Simulation summary

At the r2SCAN level, a self-trapped hole polaron in Sc₂(SeO₃)₃ (space group P6₃/m) shows a polaron self-trapping energy of 0.82 eV, an Et − Ev of 2.14 eV, a strain energy of the distorted lattice of 1.32 eV and a migration barrier of 0.36 eV. At the r2SCAN level, BiRu₂O₆ (space group P3̄1m) shows a hull distance of 28 meV per atom, an E_coh of 4.71 eV atom⁻¹, a crystal density of 7.31 g/cc and a heat of formation with spin-orbit effects included of -1.110 eV atom⁻¹. According to r2SCAN, the (011) TiV₂C₂ surface (space group Immm) (terminated by V over C) has a surface energy γ of 2.75 J/m2. According to r2SCAN with HSE06 band edges, substitutional Pb on the Bi site (Pb_Bi) in ferroelectric SrBi₂Ta₂O₉ (at the defect's most favorable μ limit) (remark: further charges may be stable) has a defect formation energy E^f for a mid-gap Fermi level of 0.38 eV. According to r2SCAN, the (001) chalcopyrite InGaP₂ surface (terminated by half a plane of InGa over 2 P) has an average surface energy of 1.12 J/m2, a surface LUMO depth below the bulk conduction band minimum of 0.57 eV and a mean tensile surface stress τ (in-plane average) of 0.3 N/m. According to r2SCAN+rVV10 with HSE06 band edges, substitutional O on the Te site (O_Te) in pyrite-type MgTe₂ has a 0–0 transition energy for electron capture starting from charge state -1 of 0.94 eV, a reorganization energy for electron capture by the q = -1 defect of 0.34 eV, a mean phonon energy of the q → q − 1 electron-capture transition with q = -1 of 30 meV, a Huang–Rhys factor (lower bound) for electron capture in the -1 charge state of 11.1, a classical electron capture barrier for charge state -1 of 0.27 eV and an Eem (radiative e⁻ capture, initial charge -1) of 0.60 eV. According to r2SCAN, a neutral O-site vacancy (V_O) in CsPO₂F₂ (space group Pnma) (μ_O at the O-rich limit) has an E_f of 3.99 eV. At the PBE0 level, a Ge–Ge defect pair (Ge_Si–Ge_Si) in α-quartz SiO₂ (space group P3₂21) shows a metastable charge-state transition level (−/0) referenced to the VBM of 7.42 eV. According to r2SCAN+rVV10, Zr₃NbS₈ (space group R3̄m) has a single-layer total magnetization of 0.99 μB per formula unit, a monolayer thickness between outermost atomic centers of 2.95 Å, a relaxation strain of the exfoliated layer of 0.0 %, a stacking period per layer in the parent crystal of 5.97 Å and a shortest interlayer contact of 3.65 Å. According to r2SCAN with HSE06 band edges, substitutional Cr on the Cu site (Cr_Cu) in enargite-type Cu₃PSe₄ (under growth conditions most conducive to the defect, on the 2a site at (0, 0.15, 0)) has a defect formation energy E^f for a mid-gap Fermi level of 1.87 eV. According to r2SCAN+rVV10, a random alloy of SnS0.75Se0.25 (space group Pnma) has a mean Sn–S NN distance of 2.64 Å and a mean Sn–Se NN distance of 2.76 Å. At the r2SCAN with HSE06 band edges level, a H interstitial (Hᵢ) in corundum-type In₂O₃ (at the defect's most favorable μ limit) shows a defect formation energy E^f for a mid-gap Fermi level of -0.45 eV. According to r2SCAN, the (100) Ni₂Zn₃Ge surface (space group Fd3̄m) (terminated by 4 Zn over Zn and, on the other side, terminated by Zn over 2 Ni) has an average surface energy of 1.25 J/m2 and a mean tensile surface stress τ (in-plane average) of 1.3 N/m. At the r2SCAN level, a self-trapped electron in Hg6Si2O7 (space group C2/m) (remark: no self-trapped carrier was found) shows a polaron self-trapping energy of 0.00 eV. At the r2SCAN with HSE06 band edges level, an O-site vacancy (V_O) in β-Y₂Si₂O₇ (space group C2/m) (growth environment most conducive to this defect, lattice site 2c (0, 0, 0.5)) (remark: further charges may be stable) shows an E_form at the VBM (q = +2) of -6.82 eV and an E_form at the VBM (q = 0) of 1.40 eV. According to HSE06, C on O's site next to Zr on Al's site in alpha-Al2O3 (space group R-3c) (remark: C_O–Zr_Al(+7) has rearranged away from the named sites; C_O–Zr_Al(+7) may not be converged; the host may rearrange around C_O–Zr_Al(+7); C_O(+6) may not be converged) has a binding energy of the complex for C_O[6+] + Zr_Al[+] → (C_O-Zr_Al)[7+] (energy released on pairing) of -2.65 eV.